Simulation summary

ordered LaP$_{0.5}$As$_{0.5}$ [R$\bar{3}$m], (11$\bar{2}$0) facet, thickness t = 6.4 Å by vdW-DF-C09 (remark: doubtful: it includes the strain energy of another functional's geometry) -> surface energy 1.51 J/m²